Computed values

compound	symmetry	theory	mean distance between the ruthenium site and the 5 closest atoms [angstrom]
C$_5$RuSe$_5$	C2/c, monoclinic	r2SCAN+rVV10	1.922